Calculated properties

With r2SCAN+rVV10, we obtain for triclinic Cl8H2NpRb (P-1, No. 2) a magnetic moment of 0.00 Bohr magnetons per atom.

Calculations on Ir-193 Mossbauer data on orthorhombic Fe-Ru-Ir compound FeRu2Ir (Pnma, No. 62) with r²SCAN yield a Mössbauer quadrupole splitting of iridium of 0.38 mm/s, a Vzz at the Ir nucleus of 2.46 ×10²¹ V/m² and an Ir-site field-gradient asymmetry parameter of 0.01.

With r²SCAN, we obtain for monoclinic scandium aluminum nitride (ScAl7N8) (Cm, No. 8) (remark: signs depend on the cell's orientation) an ionic contribution to the Pockels coefficient r53 of -0.31 pm/V and an ionic contribution to the Pockels coefficient r51 of 0.04 pm/V.

Calculations on AlGaAs2(001) [zincblende (100)] with a CoGe(001) overlayer with r2SCAN+rVV10 (remark: this method failed a lab check: work of separation) yield a work of separation W_sep of 2.15 J/m².

With r2SCAN with HSE06 band edges, we obtain for a W_{N} center in orthorhombic magnesium tungsten nitride (Mg3WN4) (Pmn21, No. 31) (site 2a at 0 0.83 0.14, in the growth that favours it most) (remark: further charges may be stable) a defect formation energy of the +2 charge state for EF at the valence band edge of 2.54 eV.

With r2SCAN+rVV10, we obtain for AlF3(01-12) with a Sb2TeSe2(0001) overlayer an interface dipole Δ of -0.22 eV.

Calculations on Ir-193 Mossbauer data on hexagonal Ba-Ir-Zn compound BaIr3Zn2 (P6/mmm, No. 191) with r²SCAN yield a Mössbauer quadrupole splitting of iridium of -3.74 mm/s, a Vzz at the Ir nucleus of -24.0 ×10²¹ V/m² and an Ir-site field-gradient asymmetry parameter of 0.24.

Calculations on α-CuN3 (on the r2SCAN structure) with r2SCAN with independent particles and G0W0's gap, where absorption reaches 1 per μm yield a calculated optical bandgap (Eg^opt) of 2.83 eV. In the lab, CuN3 (I41/a) shows a band gap of 4.17 eV.

With r²SCAN, we obtain for Ir-193 Mossbauer data on hexagonal zirconium iridium boride (ZrIr3B2) (P6/mmm, No. 191) a Mössbauer quadrupole splitting of iridium of 1.76 mm/s, a Vzz at the Ir nucleus of 11.0 ×10²¹ V/m² and an Ir-site field-gradient asymmetry parameter of 0.48.

With r2SCAN with hybrid band edges, we obtain for amorphous Ti0.8La0.2O1.9 on 4H-SiC (remark: a learned potential made the glass; this method failed a lab check: barrier for electrons) a CBO (insulator relative to the semiconductor) of -0.439 eV.

Calculations on Mg3Si9B36C (R3m) (at 300 K) with r²SCAN yield a percentage contribution of four-phonon processes to the scattering of heat-carrying phonons of 34 and a coherences' conductivity κC as a percentage of total lattice thermal conductivity of 28.

With r²SCAN, we obtain for tetragonal Ba-Mg-Au-Sn compound BaMgAu2Sn (I-4m2, No. 119) a Vzz at the Au nucleus of 25.7 ×10²¹ V/m², an Au-site field-gradient asymmetry parameter of 0.10, a size of the Au NMR quadrupolar coupling CQ of 341 MHz and a highest zero-field quadrupole resonance frequency of the Au nuclei of 171 MHz.

Calculations on Ta3WMo (C2/m) with r²SCAN yield a width of the hyperbolic frequency range of 0.00 eV.

Calculations on tetragonal Ba4BiOSb (I4mm, No. 107) with HSE06 with spin–orbit coupling yield an intrinsic σ/τ at 300 K of 1.4e-06 ×10¹⁸ per Ω m s.

Calculations on holes in GeAs4Te7 (P-3m1) with r2SCAN with spin–orbit coupling (remark: The undoped crystal's own electrons and holes change the coefficient by 10 μV/K or more up to 10¹⁸ per cm³ at 300 K, up to 10¹⁹ at 600 K and up to 10²⁰ at 900 K, and the second set's often at heavier doping and lower temperature too. Those values, of which some even have their sign reversed, hang on the gap, and on giving electrons and holes the same relaxation time. r2SCAN usually makes a gap too narrow) yield a S at carrier concentration 1e+18 cm⁻³ and T = 600 K of 48 μV K⁻¹.

With r2SCAN with spin–orbit coupling, we obtain for Y2MnIr3 (P63/mmc) an orbital moment of Y for c-axis magnetisation of -0.005 Bohr magnetons, an orbital moment of Mn for c-axis magnetisation of 0.018 Bohr magnetons, an orbital moment of Ir for c-axis magnetisation of -0.010 Bohr magnetons, an orbital magnetic moment of yttrium with spins along [120] of -0.007 Bohr magnetons and an orbital magnetic moment of iridium with spins along [120] of -0.009 Bohr magnetons.

Calculations on Nb on Ti's site in TiGe2O6 (C2/c) (in the growth that favours it most) with r2SCAN with HSE06 band edges (remark: further charges may be stable) yield a defect formation energy of the +1 charge state for EF at the valence band edge of -3.46 eV, a defect formation energy of the 0 charge state for EF at the valence band edge of 1.01 eV and a defect formation energy of the -1 charge state for EF at the valence band edge of 7.07 eV.

Calculations on tetragonal calcium mercury fluoride (CaHg4F12) (I4/mmm, No. 139) with r²SCAN yield a size of the Hg NMR quadrupolar coupling CQ of 84.5 MHz and a highest zero-field quadrupole resonance frequency of the Hg nuclei of 42.6 MHz.

Calculations on SrTaO2N (Cc) with r²SCAN yield a root mean square displacement (RMSD) of O along the crystallographic a axis at 298 K of 0.091 angstrom, an rms displacement u_rms of O along [010] at T = 298 K of 0.085 angstrom, a u_rms of O along c at 298 K of 0.098 angstrom, a root mean square displacement (RMSD) of N along the crystallographic a axis at 298 K of 0.086 angstrom, an rms displacement u_rms of N along [010] at T = 298 K of 0.076 angstrom and a u_rms of N along c at 298 K of 0.071 angstrom.

Calculations on holes in the valence band of monoclinic barium zirconium fluoride (BaZr2F10) (C2/c, No. 15) with r2SCAN with spin–orbit coupling (remark: The holes are so heavy that they may hop rather than move in bands, which the calculation assumes) yield a highest power factor normalised by the relaxation time at 300 K of 3.1 ×10¹⁰ W/(m K² s).

With r2SCAN with spin–orbit coupling, we obtain for orthorhombic Mn-Ni-Pt compound MnNi5Pt6 (Cmmm, No. 65) a MCA constant of 1.66 MJ/m³, a magneto-crystalline anisotropy energy E_MCA of 0.28 meV per magnetic atom, an anisotropy field of 5.4 T, a hardness parameter κ of 1.87 and an upper limit of the energy product of 119 kJ/m³.

Calculations on Ir-193 Mossbauer data on monoclinic Ir2La6SeTe3 (C2/m, No. 12) with r2SCAN+rVV10 yield a Mössbauer quadrupole splitting of iridium of 2.42 mm/s, a Vzz at the Ir nucleus of 15.0 ×10²¹ V/m² and an Ir-site field-gradient asymmetry parameter of 0.51.

With r2SCAN+rVV10 with HSE06 band edges, we obtain for P4/mmm FePt(101) on Pnnm FeSe2(010) (remark: this method failed a lab check: a barrier's change between two metals on one substrate) a ΦBn of 0.94 eV and a ΦBp of 0.62 eV.

Calculations on trigonal barium magnesium platinum silicide (BaMgPt2Si2) (P-3m1, No. 164) with r²SCAN yield a T_lum (film thickness 10 nm) of 45 %.